Calculated properties

Ru(CH3)Cp(CO)2 adsorbed on Ru(0001) precovered with 10.1 O per nm², 1.59 nm² cell by rev-vdW-DF2 (remark: this method missed its lab check on clean surfaces; it may split as it lands) → change in adsorption energy from the clean surface (positive if weaker) 1.58 eV
fluorinated (-111) surface of monoclinic HfO2 with 18.3 F atoms per nm², Xe atom (bonded to 2 F) of intact adsorbed XeF2, areal coverage of 0.76 per square nanometer by r2SCAN on r2SCAN+rVV10 geometries (remark: the surface is metastable, as it has a lower form; a bond of the surface opens) → Bader charge of Xe (ground state) 1.28 e
clean α-quartz SiO2(0001) terminated with Si–O–Si bridges, reaction NH3 → NH2* + H* (dissociative adsorption), 1.44 nm² supercell by HSE06-D3(BJ)//r2SCAN+rVV10 with a ωB97M-V cluster correction (remark: not checked against measurements) → adsorption energy before reaction (negative if bound) -0.20 eV
S substituting for Cu at the (211) twin boundary in θ-CuAl2, solute swapped for a Cu atom 0.7 Å from the plane of the boundary, one per 0.74 nm² of boundary area by r2SCAN (remark: not checked against measurements) → segregation energy from its most stable form, off the lattice sites beside an empty Cu site, in bulk CuAl2 (negative if bound) -0.21 eV
IrSi (Pnma), Cl migration by the interstitial mechanism, in the fastest direction, along [010] by r2SCAN + harmonic transition-state theory (remark: not checked against measurements; the small cell strains the interstitial, raising its energy; the small cell strains the saddle, raising its energy; most of the impurity would be trapped at vacancies, so a measured diffusivity would be lower) → log10 of the diffusivity in m²/s (100 °C) -21.5, log10 of the diffusivity in m²/s (400 °C) -14.9, log10 of the diffusivity in m²/s (800 °C) -12.0, activation energy of diffusion (Arrhenius slope at 400 °C) 1.07 eV, log10 of the diffusion prefactor D0 in m²/s (400 °C) -6.9
F absorbed interstitially just under the (111) surface of Mo, F coverage of 1.9 atoms/nm², most favorable site at most 2.15 Å beneath the surface by rev-vdW-DF2 (remark: this method missed its lab check on pure metals) → absorption energy (F taken from gaseous HF minus ½ H2, negative if exothermic) 3.39 eV, energy relative to F on the surface 4.93 eV
product complex of the gas-phase abstraction Pt(CH3)3Cp + F → Pt(CH2)(CH3)2Cp + HF, multiplicity: doublet by ωB97X-D3(BJ) → entropy at 298 K and 1 bar relative to the separated reactants -115.7 J/(mol K), total Hirshfeld charge on the first reactant's atoms 0.26 e, net spin population on the first reactant's atoms 0.96
thermal ALD of CuAl on Al/Cu-terminated η2-CuAl(001) (axes b < c < a) from [CuCl]3, then Al(N(CH3)2)3, then H2, doses: 10 Pa for 2 s then 100 Pa for 10 s then 100 Pa for 10 s, with 5 s purges by a mean-field microkinetic model on r2SCAN+rVV10//rev-vdW-DF2 (worse than guessing on published processes) (remark: this model missed its lab check; growth may be false or begin too cold, as the functionals may put it too far downhill; growth from the precursor alone may be false; saturation is unsure, as dense layers rebuild the surface; self-limited growth, off the film's composition, with solid C favoured) → net Al growth per cycle (200 °C) 1.1 atoms/nm², net Cu growth per cycle (200 °C) 14 atoms/nm²
bare Al(111) surface, ordered monolayer of the phosphonic acid C4H11O3P (R-PO(OH)2 → RPO3* + H2, R = butyl), grafting density 3.63 molecules/nm², 1 per simulation cell by rev-vdW-DF2 (remark: not checked against measurements; a thicker slab binds a little more weakly) → reaction energy per molecule (from the uncoated surface and the gas, negative if favourable) -3.47 eV, reaction energy per area (from the uncoated surface and the gas, negative if favourable) -12.6 eV/nm²
β-Si3N4(0001) with 6.0 NH2 and 6.0 NH per nm², band of the antisymmetric N-H stretch of weakly hydrogen-bonded NH2 bonded to Si (one mode per cell) at the reacting site after the step N-H* + N-Hf(NH2)3* → (N)2Hf(NH2)2* + NH3 (earlier: HfCl4 binds at N-H and loses Cl as HCl, then NH3 replaces the grafted group's Cl with NH2, releasing HCl (three times)), 1.5 nm² cell by r2SCAN+rVV10 (remark: such values missed their lab check in r2SCAN+rVV10; the product may have lower forms) → harmonic wavenumber 3615 cm-1, harmonic wavenumber with D in place of H 2667 cm-1
clean Ta(110) surface, F atom (in C4F2; bonded to C; F-C 1.38 Å) of reacted hexafluorobutadiene (split into 4 × F (on Ta) and C4F2 (on Ta)), areal coverage of 0.81 per square nanometer by r2SCAN on r2SCAN+rVV10 geometries (remark: other products may be lower) → Bader charge of F (ground state) -0.65 e, Bader charge of F (with the core hole, counting its charge) 0.01 e, adsorbate's gain of Bader electrons with the core hole (which overstates the charge transfer) 0.76
cubic RuSi (Pm-3m, no. 221), La diffusion by exchange with a vacancy, replacing ruthenium, with a ruthenium-site vacancy as its partner by PBEsol on r2SCAN geometries (remark: the same calculation in r2SCAN missed its lab check; an upper bound) → activation energy of diffusion at a fixed vacancy concentration 2.41 eV
clean Cu(100) surface, band of the Mo-Cl stretch of Cl bonded to Mo (one mode per cell) at the reacting site after the step MoO2Cl2 → MoO2Cl* + Cl*, cell area 1.0 nm² by rev-vdW-DF2 (remark: not checked against measurements; the product may have lower forms) → infrared intensity (per cell, field normal to the surface) 33 km/mol
amorphous Ga-Zn oxide (Ga:Zn = 1:5), Zn atom (bonded to 3 O; to 4 O without the defect; 1.65 Å from the defect) at an O vacancy (charge 0; the missing O was bonded to 1 Ga and 2 Zn; nearest metals Zn at 1.6 Å, Zn at 1.6 Å, Ga at 1.6 Å, Zn at 3.2 Å and Zn at 3.4 Å) by LAK on r2SCAN geometries (remark: such values missed their lab check; a learned potential made the glass) → quadrupole coupling C_Q of ⁶⁷Zn 40.1 MHz
4H-SiC(000-1), with one H on each top C atom, after adsorbing 6.1 HF per nm², 0.98 nm² cell by HSE06//r2SCAN+rVV10 (remark: a rebuilt layer, which a real surface needn't reach; on the hexagonally stacked one of this polytype's two terraces; r2SCAN+rVV10 missed its lab check on level shifts) → shift of the vacuum level from the unmodified surface (against the potential deep in the slab) 1.53 eV
sublimation Cu3(C9H15N2)3(s) → Cu3(C9H15N2)3(g) (C9H15N2 has SMILES CC(C)c1cc(C(C)C)[n-]n1), molecular solid crystallizing in P21/c, primitive cell containing 4 formula units by r2SCAN-D4//rev-vdW-DF2 (remark: the same calculation in rev-vdW-DF2 missed its lab check on differences between like compounds) → static sublimation energy (no vibrations) 200.8 kJ/mol, sublimation enthalpy at 298 K (estimated as the static energy minus 2RT) 195.8 kJ/mol, D4 dispersion part of the static sublimation energy 131.9 kJ/mol
dissociation of adsorbed RuF into adsorbed Ru and adsorbed F on Al/Ru-terminated RuAl(110) by r2SCAN+rVV10//rev-vdW-DF2 (remark: the same calculation in rev-vdW-DF2 missed its lab check; the saddle has no imaginary mode on a rigid slab; the slab's lower magnetic state isn't used) → activation barrier from the adsorbed reactant 0.42 eV
amorphous In-Ga-Zn oxide (In:Ga:Zn = 3:1:2), O atom (bonded to 1 In, 1 Ga and 2 Zn; 3.33 Å from the defect) at an O vacancy (charge 0; the missing O was bonded to 1 In and 2 Zn; nearest metals Zn at 1.7 Å, Zn at 1.8 Å, In at 1.8 Å, In at 3.2 Å and Ga at 3.5 Å) by r2SCAN (remark: such values missed their lab check; a learned potential made the glass; the sign means little, as η is near 1) → quadrupole coupling C_Q of ¹⁷O 1.47 MHz, field-gradient asymmetry η 0.93
cubic NbC (Fm-3m, no. 225), Li diffusion by exchange with a vacancy, Nb-site species + V_Nb pair, chemical-potential range cut off by elemental precipitation or spontaneous vacancies, stability against other compounds not imposed by optB86b-vdW on r2SCAN geometries (remark: the same calculation in r2SCAN missed its lab check; may not be converged with the cell's size; diffusion in real samples may be far faster) → activation energy of diffusion with equilibrium vacancies (Nb-rich) 8.19 eV, activation energy of diffusion with equilibrium vacancies (C-rich) 8.07 eV
Sn_i in amorphous Mo2C, atom relaxed after insertion at the largest voids, unweighted mean over sites by PBEsol on r2SCAN geometries (remark: not checked against measurements; a learned potential made the glass) → solution energy (against bulk Sn) 1.98 eV
gaseous BMe3(NMe3), name: trimethyl(trimethylamine)boron by binary-encounter-Bethe (BEB) theory on G0W0 levels//ωB97X-D3(BJ) (remark: not checked against measurements) → total electron-impact ionization cross section at 70 eV 24.0 Å², total electron-impact ionization cross section at 100 eV 23.2 Å², total electron-impact ionization cross section at 200 eV 18.2 Å², total electron-impact ionization cross section at 500 eV 10.5 Å², total electron-impact ionization cross section at 1000 eV 6.35 Å²
a Si dangling bond (backed by one Ge, one O and one Si) near the interface of HfO2/SiO2 on Si0.5Ge0.5(001) strained to Si, 0.4 Å into the Si0.5Ge0.5 from interface 4, the lower (001) face of Si0.5Ge0.5 against SiO2, total charge 0, reaction: among the atoms of Si• + HF, a step that breaks Hf-F and forms Si-F by LC-ωPBE (remark: one path at one site in one model; the reactants have a lower arrangement; the products have a lower arrangement; not checked against measurements) → reaction energy (final less initial state) 0.78 eV
TaN(100) (cubic, clean, distorted), C atom (bonded to O and 2 C, and to Ta of the surface) of intact adsorbed acetone, areal coverage of 0.65 per square nanometer by r2SCAN ΔSCF on r2SCAN+rVV10 geometries (remark: its lab check passed, but had no case like this; the thin slab distorts; the surface is metastable, as it has a lower form; the slab is probably too thin, so it may be 0.4 eV off) → core-level C 1s binding energy (from the Fermi level, calibrated to one measured line) 285.01 eV
zircon-type HfSiO4, vacancy-F pair (Vac_{Hf}–F_{O}), charge -3, atom: Hf with 7 O at 1.96 to 2.33 Å and 1 F at 2.40 Å, 2.4 Å from the defect by PBEsol ΔSCF on r2SCAN geometries (remark: such values missed their lab check, which had only other elements; the frozen core may make Hf's shifts 10 to 20% too large) → core-level Hf 4f binding-energy shift (relative to the perfect crystal) -0.70 eV